DFT results

Within DFT (r2SCAN), a nearest-neighbor Feᵢ–Hᵢ pair in Si (elemental silicon) (charge +2, Cs symmetry, local vibrational mode: the only one found about its light atoms, an asymmetric Si-H-Si stretch) (remark: further local modes may be missing; rough, as the stretch pulls hard on its neighbours) is found to have a H→D isotope shift of the defect's harmonic vibrational frequency of -581.6 cm⁻¹ and a ν(H)/ν(D) (harmonic, H → D at the defect) of 1.406.
Within DFT (r2SCAN), a nearest-neighbor Si(Hf)–Hᵢ pair in monoclinic hafnium(IV) oxide [P2₁/c] (charge +1, C1 symmetry, local vibrational mode: the 3rd highest of 6, mainly a stretch of O-Si) (remark: its lab check passed, but had no case like this) is found to have a change in harmonic wavenumber when the defect's silicon-28 atom is replaced by silicon-30 of -10.8 cm⁻¹ and a Δω_harm (¹⁶O → ¹⁸O at an O site 1.62 Å from the defect Si) of -21.4 cm⁻¹.